Calculated properties

According to GGA-PBEsol, Hf2RuTi in P4/mmm has a volume of 18 Å³ per atom.
At the r2SCAN+rVV10 level, SnPSe in Pnna (-2% biaxial strain in the (001) plane) shows a hole mass (harmonic mean over directions) of 0.558 m_e, an energy relative to the unstrained cell of 5.823 meV/atom and a mean in-plane stress, positive in tension of -1.694 GPa.
At the vdW-DF3-opt1 level, Cd3Pb2Se6Sn in P3m1 (remark: doubtful: it includes the strain energy of another functional's geometry) shows an energy of formation of -0.5 eV per atom.
According to TPSS, B2 MoW (+2% biaxial strain in the (001) plane, other dimensions held) has a density of states within about 0.2 eV of the Fermi level of 0.530 states/eV per atom, a mean Fermi velocity of 6.068 10⁵ m/s, an energy relative to the unstrained cell of 26.40 meV/atom and a mean in-plane stress, positive in tension of 13.02 GPa.